Calculated properties

formula & symmetry & method & result \\
\hline
BaRu(BO3)2 & R-3c, rhombohedral & DFT-r2SCAN & electron mass m* in the basal (ab) plane 3.2 mₑ \\
SrGeVO5 & C2/c, monoclinic & r²SCAN+U & electron m* at 3° relative to the c axis 0.72 mₑ; mn* at 3° to the bc-plane normal 3.7 mₑ \\
K3AgPu2O9 & P-3m1, trigonal & DFT-r2SCAN & electron mass m* in the basal (ab) plane 3.5 mₑ; electron effective mass along the c axis 11 mₑ \\
K2TlCrI6 & R-3, rhombohedral & r²SCAN+U+rVV10 & electron mass m* in the basal (ab) plane 2.4 mₑ; electron effective mass along the c axis 27 mₑ \\
TlNpTaO6 & Imma, orthorhombic & DFT-r2SCAN & electron effective mass along b 2.0 mₑ; electron effective mass along the c axis 4.9 mₑ; me* along a 10 mₑ \\
C17H13BrO2Se & P-1, triclinic & r²SCAN+rVV10 & effective mass of electrons at an angle of 14° to the crystallographic a axis 1.4 mₑ; me* (2° from [101]) 2.2 mₑ; electron effective mass at 2° from the normal to the ac plane 4.5 mₑ \\
Ba2TeS4 & P2_1/m, monoclinic & r²SCAN+rVV10 & electron effective mass along b 0.35 mₑ; me* (19° from [101]) 1.2 mₑ; me* (5° from [10−1]) 1.6 mₑ \\
Tutton salt Tl2Mg(SeO4)2·6H2O & - & DFT-r2SCAN & mn* at 24° to the bc-plane normal 0.88 mₑ; me* (5° from [10−1]) 1.0 mₑ; electron effective mass along b 2.6 mₑ \\